formula & case & theory & remark & result \\
\hline
amine-functionalized monoclinic HfO₂(001) bearing 3.8 bridging NH₂ and 3.8 bridging OH groups per square nanometer & reaction Ru(EtCp)2 → Ru(EtCp)* + EtCp* (Ru(EtCp)2 = bis(ethylcyclopentadienyl)ruthenium), 1.06 nm² cell & ωB97M-V//r2SCAN+rVV10 & r2SCAN+rVV10 missed its lab check on barriers; a lower path may exist; crowded by its periodic images; the slab has a lower form & reaction barrier from the adsorbed state 3.43 eV; saddle-point energy relative to the isolated reactants 2.33 eV \\
clean TiN(100) surface & reaction NiCp2 → Ni(C5H5)* + C5H5* (NiCp2 = bis(cyclopentadienyl)nickel), 1.16 nm² cell & r2SCAN+rVV10 & this method missed its lab check on barriers; from a constrained structure, not a true saddle; the adsorbed molecule has a nearly broken bond & reaction barrier from the adsorbed state 0.42 eV \\